Compound; Space group; Case; Functional; Remark; Result
IrO2; P42/mnm; osmium dopant on an oxygen site, rich limits from the elemental reference phases or the onset of spontaneous vacancy formation, neglecting secondary compound phases; r2SCAN; not checked against measurements; "solution energy of Os under Ir-rich conditions, relative to bulk Os 5.88 eV; solution energy of Os under O-rich conditions, relative to bulk Os 7.31 eV"
Ni3Si; Pm-3m; chromium dopant on a silicon site; RPBE on r2SCAN geometries; not checked against measurements; defect formation energy of dissolved Cr, chemical potentials fixed by bulk Cr and bulk Si 2.00 eV
TiC; Fm-3m; iodine interstitial, lowest-energy site, I kicks out C and occupies its site, I coordinated by 6 Ti and 13 C, host C displaced off-lattice, I referenced to gas-phase I2; r2SCAN; "not checked against measurements; the small cell strains the interstitial, raising its energy"; "dissolution energy neglecting zero-point vibrations 9.75 eV; heat of solution with zero-point correction 9.79 eV"
AlMo3; Pm-3n; bismuth dopant on an aluminum site; r2SCAN; not checked against measurements; defect formation energy of dissolved Bi, chemical potentials fixed by bulk Bi and bulk Al 2.99 eV